DFT results

optB86b-vdW run on VNi2Si in Fm-3m finished: E_form = -0.37 eV atom⁻¹
DFT-PBEsol run on Tl2HgBiF6 in Fm-3m, No. 225 finished: E_form = -1.73 eV atom⁻¹
DFT-PBE run on Lu2GaAlO6 in R3, No. 146 finished: E_form = -2.91 eV atom⁻¹
MACE-MPA-0 (machine-learned potential) run on SiC (carborundum) in R3m, No. 160 finished: E_form = 0.39 eV atom⁻¹; vs experiment: SiC (phase not stated): formation enthalpy -65.3 kJ/mol (298 K)
DFT-PBEsol run on Ti2N2O in Cmc21, No. 36 finished: E_form = -1.85 eV atom⁻¹
LAK run on Ba2BiNbO6 in P4/mmm, No. 123 (remark: doubtful: it includes the strain energy of another functional's geometry) finished: E_form = -2.56 eV atom⁻¹
r²SCAN+rVV10 run on MoReC2Se2 in P2/m (remark: doubtful: it includes the strain energy of another functional's geometry) finished: E_form = 0.64 eV atom⁻¹
DFT-PBEsol run on Pd3CuSn4 in P-3m1 finished: E_form = -0.45 eV atom⁻¹
vdW-DF-C09 run on SnGeBi4Se8 in C2/m, No. 12 finished: E_form = -0.42 eV atom⁻¹
RPBE run on Pb2Ge2C in Cm, No. 8 (remark: doubtful: it includes the strain energy of another functional's geometry) finished: E_form = 0.58 eV atom⁻¹
PET-OMat-S (machine-learned potential) run on Ti5Nb2NiSi8 in Pm, No. 6 finished: E_form = -0.61 eV atom⁻¹
SCAN run on PdSe (palladium monoselenide) in P42/m, No. 84 (remark: doubtful: it includes the strain energy of another functional's geometry) finished: E_form = -0.39 eV atom⁻¹
r²SCAN+rVV10 run on PbCdSSe in R3m, No. 160 finished: E_form = -0.65 eV atom⁻¹
DFT-PBEsol run on La2Ta2O9 in C2/m finished: E_form = -2.92 eV atom⁻¹
SCAN run on Ti3CN2 in Immm, No. 71 (remark: doubtful: it includes the strain energy of another functional's geometry) finished: E_form = -1.71 eV atom⁻¹
PET-OMat-S (machine-learned potential) run on NiCuAl in F-43m, No. 216 finished: E_form = 0.01 eV atom⁻¹
r²SCAN+rVV10 run on Na2Nb4O11 in C2/m, No. 12 finished: E_form = -2.79 eV atom⁻¹
PBE+U run on Na3VF7 in P4/mbm, No. 127 finished: E_form = -2.98 eV atom⁻¹
PBE+D3(BJ) run on ZnSiN2 in P-6m2 finished: E_form = 0.35 eV atom⁻¹
DFT (LDA) run on Hg2Zn4Se3Te3 in P3m1, No. 156 finished: E_form = -0.29 eV atom⁻¹
DFT-PBEsol run on cubic perovskite barium ruthenium trioxide finished: E_form = -1.83 eV atom⁻¹
PBE+U run on Cu2Cr2V2O11 in C2/m, No. 12 finished: E_form = -1.72 eV atom⁻¹
DFT-PBEsol run on Os4Li3Si3 in C2/m, No. 12 (remark: doubtful) finished: E_form = -0.05 eV atom⁻¹
DFT-PBE run on Sn2CGe in Pmm2 finished: E_form = 0.61 eV atom⁻¹
DFT-PBEsol run on Fe4N (tetrairon mononitride) in Pm-3m, No. 221 finished: E_form = -0.10 eV atom⁻¹; vs experiment: formation enthalpy -2.55 kcal/mol (298 K)
DFT (LDA) run on ordered Hf0.75Zr0.25N in Imm2, No. 44 finished: E_form = -2.16 eV atom⁻¹
MS2 run on SnSrZr2O6 in Cmmm (remark: doubtful: it includes the strain energy of another functional's geometry) finished: E_form = -3.00 eV atom⁻¹
MS2 run on Ag2CuSn in Pm, No. 6 (remark: doubtful: it includes the strain energy of another functional's geometry) finished: E_form = 0.00 eV atom⁻¹
PBEsol+D3(BJ) run on Li2CdGeO4 in C2/m finished: E_form = -1.77 eV atom⁻¹
PET-MAD-S 1.6 (machine-learned potential) run on Ga2AlAs3 in P3m1, P3m1 order with 17% unlike pairs finished: E_form = -0.49 eV atom⁻¹
PW91 run on ordered NiIn0.5Al0.5 in P4/mmm, No. 123 (remark: doubtful: it includes the strain energy of another functional's geometry) finished: E_form = -0.30 eV atom⁻¹
PET-OMat-S (machine-learned potential) run on Co3PdGe4 in Pm finished: E_form = -0.26 eV atom⁻¹